We ran HSE06 on a neutral La interstitial (Laᵢ) in La₂MoO₆ [P2₁/c, No. 14] (36-atom cell) (remark: doubtful: two programs disagree under PBEsol) and found that its theoretical gap between filled and empty levels is 1.760 eV. We ran HSE06 on substitutional O on the N site (O_N) (site 7 of 7) in Ga₃AlB₃N₇ [R3m, No. 160] (14.3% O) and found that its theoretical gap between filled and empty levels is 0.655 eV, its net spin moment of the cell is 1 μB and its largest spin moment on one atom is 0.116 μB. When substitutional Si on the In site (Si_In) (next to 3 P and 1 Sb) in In₂Al₄P₃Sb₃ [P3m1, No. 156] (1 in 8) is calculated with r2SCAN0, the theoretical gap between filled and empty levels is 0.000 eV. We ran r2SCANh on Sr5Sn3 [Fmmm] and found that its theoretical gap between filled and empty levels is 0.177 eV. When substitutional Au on the Sn site (Au_Sn) in ilmenite CdSnO₃ [R-3, No. 148] (1 in 8) is calculated with HSE06, the theoretical gap between filled and empty levels is 1.688 eV, the net spin moment of the cell is 1 μB and the largest spin moment on one atom is 0.366 μB. When a neutral Ge vacancy (V_Ge) (next to 3 Si and 1 Sn) in SnGe₅Si₈ [Cm, No. 8] (42-atom cell) is calculated with GFN1-xTB (tight binding), the theoretical gap between filled and empty levels is 0.000 eV. When substitutional C on the O site (C_O) in cubic antiperovskite Ca₃GeO [Pm-3m, No. 221] (25% C) is calculated with r²SCAN (remark: doubtful: the moment doesn't fit the electron count, so bands are partly filled on this k-mesh), the theoretical gap between filled and empty levels is 0.000 eV. When a neutral Bi interstitial (Biᵢ) in RbKSn₂Bi₂ [P3m1, No. 156] (24-atom cell) is calculated with HSE06, the theoretical gap between filled and empty levels is 0.000 eV. When substitutional As on the O site (As_O) (4-fold site) in bridgmanite (MgSiO₃) (1 in 24) is calculated with DD-PBE0, the theoretical gap between filled and empty levels is 3.275 eV, the net spin moment of the cell is 1 μB and the largest spin moment on one atom is 0.399 μB. We ran HSEsol on MgCrF6 [R-3] and found that its theoretical gap between filled and empty levels is 2.990 eV and its largest spin moment on one atom is 1.715 μB. When Sr substituting for Ba (10-fold site) in Ba2V3O9 [P21] (1 in 4) is calculated with HSE06, the theoretical gap between filled and empty levels is 2.881 eV, the net spin moment of the cell is 2 μB and the largest spin moment on one atom is 0.788 μB. When Hg₄SSeTe₂ [I-42m, No. 121] is calculated with GGA-PBEsol, the theoretical gap between filled and empty levels is 0.000 eV. We ran r²SCAN on a neutral N vacancy (V_N) in In₄NP₃ [Amm2, No. 38] (32-atom cell) and found that its theoretical gap between filled and empty levels is 0.000 eV. When Ge substituting for Ga in Ga3VO7 [R3m] (1 in 9) is calculated with HSE06, the theoretical gap between filled and empty levels is 2.573 eV, the net spin moment of the cell is 1 μB and the largest spin moment on one atom is 0.943 μB. When a neutral Cd-on-Te antisite (Cd_Te) (site 1 of 2) in ordered CdS₀.₆Te₀.₄ [Cm, No. 8] (30-atom cell) is calculated with LDA, the theoretical gap between filled and empty levels is 0.280 eV. We ran LDA on substitutional Ge on the In site (Ge_In) in InVO₄-V (1 in 4) and found that its theoretical gap between filled and empty levels is 0.073 eV. We ran HSE06 on a neutral As-on-Sb antisite (As_Sb) (site 1 of 2) in In₇PAs₄Sb₂ [P1, No. 1] (28-atom cell) and found that its theoretical gap between filled and empty levels is 0.104 eV. When substitutional Pb on the Ga site (Pb_Ga) (site 1 of 2) in In₃Ga₂AlN₆ [R3, No. 146] (1 in 4) is calculated with DD-r2SCANH, the theoretical gap between filled and empty levels is 0.519 eV, the net spin moment of the cell is 0.995 μB and the largest spin moment on one atom is 0.184 μB. When substitutional Si on the Tl site (Si_Tl) in Cs₂NaTlF₆ [Fm-3m, No. 225] (1 in 4) is calculated with TASK, the theoretical gap between filled and empty levels is 0.000 eV. We ran LDA on substitutional Sn on the P site (Sn_P) (site 1 of 3) in Ga₄Al₂P₃As₃ [Pm, No. 6] (1 in 6) and found that its theoretical gap between filled and empty levels is 0.000 eV. When a neutral Sb vacancy (V_Sb) (site 4 of 4) in Ga₇PAs₂Sb₄ [Imm2, No. 44] (28-atom cell) is calculated with HSE06, the theoretical gap between filled and empty levels is 0.000 eV. When a neutral As-on-Ga antisite (As_Ga) (site 3 of 4) in Ga₄AlAsSb₄ [Imm2, No. 44] (50-atom cell) is calculated with GGA-PBEsol, the theoretical gap between filled and empty levels is 0.000 eV. We ran TM on substitutional N on the P site (N_P) (site 4 of 4) in In₃GaP₂As₂ [R3m, No. 160] (1 in 12) and found that its theoretical gap between filled and empty levels is 0.000 eV. When a neutral In vacancy in In3Al3PAs5 [R3] (24-atom cell) is calculated with r2SCAN+D3(BJ), the theoretical gap between filled and empty levels is 0.000 eV.